Computed values

We ran r²SCAN on K2TaTe3O12 (R-3m) and found that its atomic volume is 15.2 Å^3/atom.